First-principles data

r2SCAN+SOC gives a (100)-oriented RbAuS2 surface in P4/mbm, #127 (15.3 Å film) a surface energy of 0.22 J/m².
DFT-PBEsol gives a (101)-oriented SrBe2P2 surface in I4/mmm, #139 (10.5 Å film) a surface energy of 0.83 J/m².
DFT (LDA) gives the (110) surface of Tl3In2I5 in C2/m (9.2 Å film) (remark: doubtful: it includes the strain energy of another functional's geometry) a surface energy of 0.21 J/m².
DFT-PBEsol predicts that a (110)-oriented La2NSeF surface in C2/m, #12 (11.4 Å film) has a surface energy of 0.88 J/m².
DFT-HSE06 predicts that a (100)-oriented FePt2Ni surface in I-4m2, #119 (5.6 Å film) (remark: doubtful: it includes the strain energy of another functional's geometry) has a surface energy of 1.99 J/m².
DFT-HSE06 predicts that a (010)-oriented Ba2Bi2O2Te3 surface in C2/m, #12 (6.5 Å film) (remark: doubtful: it includes the strain energy of another functional's geometry) has a surface energy of 0.62 J/m².
MS-PBEl predicts that a (001)-oriented barium orthogermanate surface in I4/mmm, #139 (12.9 Å film) (remark: doubtful: it includes the strain energy of another functional's geometry) has a surface energy of 0.21 J/m².
PET-OMAD-S (machine-learned potential) predicts that a (101)-oriented Y5RhPd4 surface in P4/mmm, #123 (13.5 Å film) has a surface energy of 1.39 J/m².
PET-OMat-S (machine-learned potential) predicts that a (110)-oriented IrPdCuGa surface in F-43m, #216 (4.2 Å film) has a surface energy of 1.49 J/m².
DFT-HSE06 predicts that a (0001)-oriented Pt3AuSb8 surface in R-3, #148 (11.3 Å film) (remark: doubtful: it includes the strain energy of another functional's geometry) has a surface energy of 1.20 J/m².
optB86b-vdW gives a (010)-oriented Cd2HgSe2Te surface in Imm2, #44 (11.1 Å film) (remark: doubtful: it includes the strain energy of another functional's geometry) a surface energy of 0.36 J/m².
r2SCAN+SOC gives a (110)-oriented Pd2Au2Ag3 surface in C2/m, #12 (3.7 Å film) a surface energy of 1.45 J/m².
DFT-HSE06 gives a (11-20)-oriented ordered In0.25Al0.75As surface in P3m1, #156 (4.1 Å film) a surface energy of 0.54 J/m².
PBEsol+D3(BJ) gives a (11-20)-oriented CdHg2Zn2S5 surface in R3m, #160 (6.0 Å film) (remark: doubtful: it includes the strain energy of another functional's geometry) a surface energy of 0.65 J/m².
PET-OMat-S (machine-learned potential) gives a (11-20)-oriented ordered ScTe0.5Se0.5 surface in P63/mmc, #194 (7.8 Å film) a surface energy of 0.74 J/m².
DFT-r2SCAN predicts that a (010)-oriented Pd3As2 surface in Ibam, #72 (15.4 Å film) has a surface energy of 0.65 J/m².
vdW-DF3-opt2 predicts that a (100)-oriented AgCu7 surface in I4/mmm, #139 (9.1 Å film) (remark: doubtful: it includes the strain energy of another functional's geometry) has a surface energy of 1.63 J/m².
r2SCAN+D4 predicts that a (001)-oriented Fr5HF4 surface in I4/m, #87 (9.2 Å film) has a surface energy of 0.18 J/m².
LDA+U gives a (11-20)-oriented MnPbTeO6 surface in P312, #149 (10.2 Å film) (remark: not the ground state; doubtful: it includes the strain energy of another functional's geometry) a surface energy of 1.33 J/m².
SG4 predicts that a (010)-oriented Ca2CdSb2 surface in Pnma, #62 (9.2 Å film) (remark: doubtful: it includes the strain energy of another functional's geometry) has a surface energy of 0.84 J/m².
AM05 gives a (10-10)-oriented ZrNi3Zn2 surface in P-3m1, #164 (10.8 Å film) (remark: doubtful: it includes the strain energy of another functional's geometry) a surface energy of 2.47 J/m².
DFT-PBEsol predicts that a (11-20)-oriented Cr2InCl6 surface in P-31m, #162 (12.4 Å film) has a surface energy of 0.15 J/m².
optB88-vdW gives the (111) face of cesium hexabromotungstate(IV) in Fm-3m, #225 (6.1 Å film) (remark: doubtful: it includes the strain energy of another functional's geometry) a surface energy of 0.19 J/m².
rev-vdW-DF2 predicts that a (11-20)-oriented HfTiAsP surface in P-3m1, #164 (7.2 Å film) (remark: doubtful: it includes the strain energy of another functional's geometry) has a surface energy of 1.93 J/m².